Computed values

trigonal Co2Ga2Ge [P-3m1]
functional: MACE-MPA-0 (machine-learned potential)
ΔE_f: -0.3 eV/atom

Mg2Ir3Zn6 [C2/m]
functional: optB86b-vdW
remark: doubtful: it includes the strain energy of another functional's geometry
ΔE_f: -0.2 eV/atom

Ru3RhPt [P3m1]
functional: PET-MAD-S 1.6 (machine-learned potential)
ΔE_f: 0.0 eV/atom

trigonal Al2C [P-3m1]
functional: PET-OMat-S (machine-learned potential)
ΔE_f: 0.0 eV/atom

monoclinic In2B5N7 [Cm]
functional: LDA
remark: doubtful: it includes the strain energy of another functional's geometry
ΔE_f: -0.8 eV/atom

monoclinic Sr5CaSeTe5 [Cm]
functional: HSE06
ΔE_f: -2.0 eV/atom

hexagonal Sc6Sb2P [P-62m]
functional: PET-OMat-S (machine-learned potential)
ΔE_f: -0.9 eV/atom

rhombohedral Ta3W5 [R32]
functional: PET-OMAD-S (machine-learned potential)
ΔE_f: 0.0 eV/atom

YGe2NbO6 [Amm2]
functional: HSE06
ΔE_f: -2.2 eV/atom

monoclinic PbCd2Se3 [C2/c]
functional: HSE06
ΔE_f: -0.6 eV/atom

tetragonal Mg2Hg4MnZnTe8 [I-42m]
functional: HSE06
ΔE_f: -0.6 eV/atom

tetragonal ScMo2Al4 [I4/mmm]
functional: SCAN
remark: doubtful: it includes the strain energy of another functional's geometry
ΔE_f: -0.4 eV/atom

tetragonal YPd4Ga8 [I4/mmm]
functional: optB88-vdW
remark: doubtful: it includes the strain energy of another functional's geometry
ΔE_f: -0.5 eV/atom

orthorhombic Y4CN [Imma]
functional: MACE-MPA-0 (machine-learned potential)
ΔE_f: -0.7 eV/atom

hexagonal NbCoSi [P-62m]
functional: MACE-MPA-0 (machine-learned potential)
ΔE_f: -0.7 eV/atom

monoclinic HfNbS2Te2 [P2/m]
functional: HSE06+D3(BJ)
remark: doubtful: it includes the strain energy of another functional's geometry
ΔE_f: -1.1 eV/atom

Al3GaP3Sb [Amm2]
functional: HSE06
ΔE_f: -0.5 eV/atom

hexagonal La2Pd3Zn6 [P-62m]
functional: HSE06
remark: doubtful: it includes the strain energy of another functional's geometry
ΔE_f: -0.6 eV/atom

trigonal CsSrSbBr6 [P312]
functional: r2SCAN
ΔE_f: -1.7 eV/atom

monoclinic Ti3Nb2Ru5 [P2/m]
functional: PET-OMAD-S (machine-learned potential)
ΔE_f: -0.5 eV/atom

Ti4Pd4Zn [I4/mmm]
functional: PET-OMat-S (machine-learned potential)
ΔE_f: -0.5 eV/atom

hexagonal VNi6Ge6 [P6/mmm]
functional: PBEsol
ΔE_f: -0.3 eV/atom

monoclinic ordered LiGaSe0.5Te1.5 [C2]
functional: MACE-MPA-0+D3(BJ) (machine-learned potential)
ΔE_f: -0.7 eV/atom

monoclinic BiSbSi2O7 [C2]
functional: HSE06
ΔE_f: -2.1 eV/atom